Computed values

* CH3CH(CH3)OH* dissociating to CH3CH(CH2)OH* + H* on Ir(111) at 2.5 Me-amd/nm², 1.61 nm² cell, Me-amd: N,N'-dimethylacetamidinate: r²SCAN+rVV10//rev-vdW-DF2 (remark: the same calculation in rev-vdW-DF2 missed its lab check on clean surfaces' barriers; it binds differently on the clean surface; the clean surface's cell may differ in width) difference in gas-referenced transition-state energy between the covered and clean surfaces (covered − clean) 0.59 eV
* elementary step Mo(CH2CHCH2)4* → Mo(CH2CHCH2)3* + CH2CHCH2* over Mo(110) in the presence of 9.1 preadsorbed NH species per nm², supercell area of 1.75 nm²: optB88-vdW//rev-vdW-DF2 (remark: the same calculation in rev-vdW-DF2 missed its lab check on clean surfaces' barriers; the layer has a lower arrangement that the search missed; it binds differently on the clean surface) difference in gas-referenced transition-state energy between the covered and clean surfaces (covered − clean) 1.10 eV
* reaction Ru(acac)2(CO)2* → Ru(CH3C(O)CHC(CH2)O)(acac)(CO)2* + H* on Ru(10-15) precovered with 8.9 H per nm², 1.69 nm² cell, acac: acetylacetonate: RPBE//rev-vdW-DF2 (remark: it binds differently on the clean surface) difference in gas-referenced transition-state energy between the covered and clean surfaces (covered − clean) 1.59 eV
* Rh(hfac)(CO)2* → Rh(CF3C(O)CC(CF3)O)(CO)2* + H* on Rh(211) with 5.6 CO nm⁻² preadsorbed, 1.78 nm² cell, hfac: hexafluoroacetylacetonate: r²SCAN+rVV10//rev-vdW-DF2 (remark: the same calculation in rev-vdW-DF2 missed its lab check on clean surfaces' barriers; the slab's lower magnetic state isn't used; it binds differently on the clean surface) difference in gas-referenced transition-state energy between the covered and clean surfaces (covered − clean) 1.11 eV